DFT results

the gas-phase dissociative electron attachment e⁻ + Zn(NMe2)2 → Zn(NMe2)⁻ + NMe2; B2GP-PLYP-D3(BJ)//ωB97X-D3(BJ) (remark: not checked against measurements); thermodynamic threshold (T = 0 K) 1.63 eV
the gas-phase silylation Nb(CH3)3Cl2 + SiH4 → Nb(SiH3)(CH3)2Cl2 + CH4; ωB97X-D3(BJ); reaction entropy change ΔS at 298 K and a pressure of 1 bar -9.2 J/(mol K); change in zero-point energy on reaction 11.6 kJ/mol
bare m-HfO$_{2}$(-111), band of the Mo-O stretch of O bonded to two Hf and Mo (one mode per cell) at the reacting site after the step MoO2Cl2 → MoO2Cl* + Cl*, in-plane cell area of 1.3 nm²; PBEsol (remark: the product may have lower forms); mean bond distance of the stretching bonds 1.847 angstrom
α-cristobalite SiO2(101) with 4.9 single silanols per nm², etch step (*O)3Si(CF3) + HF(g) → (*O)2SiF(CF3) + *OH (HF breaking the Si-O back bond), 1.63 nm² cell; HSE06-D3(BJ)//r²SCAN+rVV10 (remark: r2SCAN+rVV10 missed its lab check on barriers); E$_{act}$ (adsorbed reactants → TS) 1.53 eV; transition-state energy minus the sum of the isolated reactant energies 1.04 eV; E$_{a}$,rev 1.30 eV
ZrNiP$_{2}$ (space group #129), after r2SCAN structural relaxation; HSE06 + Boltzmann transport with a constant mean free path (remark: the same calculation in r2SCAN missed its lab check; so anisotropic that a polycrystal's value can lie far from the mean); apparent charge-carrier density from the modulus of the mean Hall constant at 295 K 3.32 ×10²² cm⁻³; Hall mobility at 295 K divided by the mean free path in nm 1.01 cm² V⁻¹ s⁻¹
gas-phase dissociation Hf(MeCp)Me(OMe) → Hf(MeCp)(OMe) + CH3; r²SCAN-D4//ωB97X-D3(BJ) (remark: not checked against measurements); energy required to break the bond at T = 0 K 3.08 eV
In-Zn-O in the amorphous phase (In:Zn at. ratio 1:2), O atom (bonded to 3 In and 1 Zn at 2.04 to 2.33 Å), no defects, quench #2; r2SCAN (remark: such values missed their lab check; a learned potential made the glass); nuclear quadrupole coupling constant C_Q of ¹⁷O -0.89 MHz; η$_{Q}$ 0.20
amorphous In-Ga-Zn oxide (In:Ga:Zn = 2:1:2), O atom (bonded to 1 In, 1 Ga and 2 Zn at 1.87 to 2.16 Å), defect-free, quenched sample 2; HSE06 on r²SCAN geometries (remark: such values missed their lab check; a learned potential made the glass; the sign means little, as η is near 1); nuclear quadrupole coupling constant C_Q of ¹⁷O 2.66 MHz
gas-phase reaction SeCl(NEt2) → SeCl + NEt2; a collision-limit estimate on ωB97M(2)//PBE0-D3(BJ) (remark: not checked against measurements); log10 k$_{∞}$ (s⁻¹), upper bound, 200 °C -7.4; log10 k$_{∞}$ (s⁻¹), upper bound, 300 °C -2.8; log10 k$_{∞}$ (s⁻¹), upper bound, 400 °C 0.4
3-hexyne adsorbed on hydroxylated α-Al2O3(0001), with 15.3 bridging OH per nm², adsorbed as the whole molecule, 0.73 per square nanometre; r²SCAN+rVV10; minimum nonbonded C(ads)···H(surf) distance 2.38 angstrom
TiN(001)/m-HfO$_{2}$(010)/TiN(001) stack, model's 33 Hf atoms bonded to seven O in the monoclinic HfO2(010) in a stack; PBEsol on r²SCAN geometries (remark: atoms' shifts narrowly missed their lab check; one small model of the interface; the stack has a lower, rebuilt form; the shift's zero is unsure by a few tenths of an eV; the frozen core made Hf's shifts 21% too large in test molecules); average initial-state Hf 4f BE shift vs. the mean BE in m-HfO$_{2}$(010) at 3–5.5 Å from the metal 0.22 eV; minimum initial-state Hf 4f core-level shift relative to the mean line position 3 to 5.5 Å from the metal in monoclinic HfO$_{2}$(010) -0.20 eV; maximum initial-state Hf 4f core-level shift relative to the mean line in monoclinic HfO$_{2}$(010) at 3 to 5.5 Å from the metal 0.56 eV
Al(CH$_{3}$)Br$_{2}$* → Al(CH$_{3}$)Br* + Br* on Mo(110); r²SCAN+rVV10//rev-vdW-DF2 (remark: the same calculation in rev-vdW-DF2 missed its lab check; no saddle, as the path falls straight to the products; a reactant or product has no intact minimum; further bonds break past the saddle); E$_{max}$(proposed path) − E(gas-phase reactant) -3.14 eV
tetragonal (P42/nmc) ZrO2 with Si on 6.25% of the cation sites, with the dopants filling adjacent cation planes in turn, normal to the polar phase's b axis, stress-free, Zr30Si2O64 cell; r2SCAN (remark: not checked against measurements); minimum pseudocubic lattice parameter 5.075 angstrom; intermediate pseudocubic lattice constant 5.079 angstrom; longest pseudocubic axis 5.184 angstrom
the gas-phase dissociative electron attachment e⁻ + Si(CF3)F → Si(CF3) + F⁻; B2GP-PLYP-D3(BJ)//ωB97X-D3(BJ) (remark: not checked against measurements); thermodynamic threshold (T = 0 K) 2.84 eV
amorphous Ta$_{2}$O$_{5}$ surface bearing 4.7 OH groups per nm², reaction HfCp(OMe)3 → Hf(C5H5)(OMe)2* + OMe* (HfCp(OMe)3 = (cyclopentadienyl)trimethoxohafnium), A = 1.27 nm², P = 10 Pa; transition-state theory on ωB97M-V//r²SCAN+rVV10 (remark: r2SCAN+rVV10 missed its lab check on sticking probabilities; crowded by its periodic images; includes a rearrangement of the surface; one patch of a glass that a learned potential made; the saddle may be that of another motion; the slab has a lower form; with estimated vibrations); log10 of the rate constant from the adsorbed state in s⁻¹ at 250 °C 6.8
gas-phase reaction MoO2F2 + SiH4 → MoO2HF + SiH3F; r²SCAN-D4//PBE0-D3(BJ) (remark: not checked against measurements); ΔH^‡ at 298 K for one step, referenced to isolated reactants 65.8 kJ/mol
wurtzite GaN (space group P63mc), Cu on Ga's site, charge 0, spin 1, about Cs symmetry, nucleus: Ga with 4 N at 1.94 to 1.96 Å, 3.23 Å from the atom with the most spin; HSE06 (remark: the isotropic part lacks core polarization); smallest-magnitude principal value of the ⁶⁹Ga hyperfine tensor -17.9 MHz; ⁶⁹Ga A-tensor eigenvalue of intermediate magnitude -20.8 MHz; principal value of A(⁶⁹Ga) with the greatest magnitude -22.0 MHz
reactant complex of the gas-phase ligand exchange IrCp(CO)2 + AlH3 → IrH(CO)2 + AlH2Cp, spin singlet; PBE0-D3(BJ)//ωB97X-D3(BJ) (remark: not checked against measurements); enthalpy relative to the separated reactants at 298 K -82.5 kJ/mol
O substituting for one Ru atom 3.9 Å beneath the stepped Ru(10-15) surface, O moves off-site on relaxation; BEEF-vdW on rescaled rev-vdW-DF2 geometries (remark: the same calculation in rev-vdW-DF2 missed its lab check on pure metals); O_Ru defect formation energy with chemical potentials from gas-phase H$_{2}$O minus H$_{2}$ for O and the elemental solid for Ru 3.71 eV
aqueous-phase Si-N cleavage by HF + H$_{3}$PO$_{4}$ in Si(NHSiH$_{3}$)$_{2}$(OH)-NHSiH$_{3}$ (SiN cluster model), 1 M pre-complexed etchant, +3 explicit H2O, associative route; LC-ωPBE-D3(BJ)/SMD//B3LYP-D4 (remark: this method missed its lab check); Gibbs free energy of association of the separated reactants into the reactant complex at 25 °C 23.7 kJ/mol; Gibbs free energy change at 25 °C from the separated reactants to transition state 1 (Si-O bond-forming step) 43.2 kJ/mol; Gibbs free energy of the first intermediate (adduct) relative to the separated reactants at 25 °C 12.1 kJ/mol; ΔG of TS2 vs. separated reactants (H transfer, 25 °C) 21.6 kJ/mol; second-intermediate free energy referenced to the free reactants (adduct, 25 °C) 12.3 kJ/mol; G$_{rel}$ of TS3 (forming Si···F bond, 2 H transfers, zero at separated reactants, 25 °C) 26.9 kJ/mol
Al (space group #225), type A step (close-packed edge, {100}-type riser) between (111) terraces, unreconstructed, monatomic step, from vicinal (557), terrace width 13.9 Å; r²SCAN+rVV10 on rescaled PBEsol geometries (remark: such dipoles came out smaller than the few measured ones); electric dipole moment of one repeat length of step (positive for work function change ΔΦ < 0) -0.073 D
4H-SiC (space group #186), Si$_{i}$, 4H polytype, charge -1, spin 1/2, about C1 symmetry, nucleus: C with 4 Si at 1.79 to 1.94 Å, 1.85 Å from the atom with the most spin; r²SCAN on HSE06 geometries (remark: this charge is never the stable one; in a test radical the isotropic part was over 25% off the all-electron value); isotropic ¹³C hyperfine coupling constant 21.8 MHz; axial component b of the carbon-13 hyperfine tensor (A∥ = a + 2b) 3.86 MHz
CH$_{3}$C(CH$_{3}$)O adsorbed on the Rh(111) surface; rev-vdW-DF2; minimum adsorbate–surface C–Rh distance 2.11 angstrom; minimum adsorbate–surface O–Rh distance 2.15 angstrom; C–C bond length in the adsorbate 1.52 angstrom; C–O bond length in the adsorbate 1.40 angstrom
rutile SnO$_{2}$, Mg$_{Sn}$, charge -1, spin 1/2, about Cs symmetry, nucleus: Sn with 6 O at 1.99 to 2.17 Å, 2.17 Å from the atom with the most spin; HSE06; local spin population from Voronoi analysis -0.006 electrons; N$_{s}$↑ − N$_{s}$↓ in the atom's PAW sphere -0.003 electrons; N$_{p}$↑ − N$_{p}$↓ in the atom's PAW sphere -0.006 electrons; d-projected spin magnetization within the atom's PAW sphere -0.003 electrons; f-projected spin magnetization within the atom's PAW sphere 0.001 electrons